First-principles data

Within r²SCAN, VMn5Ga2 [I4/mmm] is found to have an imaginary part of the dielectric constant due to interband transitions at 0.5 eV of 43, an imaginary part of the dielectric constant due to interband transitions at 0.75 eV of 20, an imaginary part of the dielectric constant due to interband transitions at 1 eV of 30, an imaginary part of the dielectric constant due to interband transitions at 1.25 eV of 32, an imaginary part of the dielectric constant due to interband transitions at 1.5 eV of 24 and an imaginary part of the dielectric constant due to interband transitions at 2 eV of 21.
Within r²SCAN, Al3Ir [#194] is found to have an imaginary part of the dielectric constant due to interband transitions at 3 eV of 11 and an imaginary part of the dielectric constant due to interband transitions at 5 eV of 15.
MgIr5Al4 [P4/mmm] was studied in r²SCAN, where its imaginary part of the dielectric constant due to interband transitions at 3 eV equals 12 and its imaginary part of the dielectric constant due to interband transitions at 5 eV equals 7.6.
Within r²SCAN, CoNiZnGe [F-43m] is found to have an imaginary part of the dielectric constant due to interband transitions at 0.5 eV of 8.5, an imaginary part of the dielectric constant due to interband transitions at 0.75 eV of 7.8, an imaginary part of the dielectric constant due to interband transitions at 1 eV of 10, an imaginary part of the dielectric constant due to interband transitions at 1.25 eV of 11, an imaginary part of the dielectric constant due to interband transitions at 1.5 eV of 11 and an imaginary part of the dielectric constant due to interband transitions at 2 eV of 14.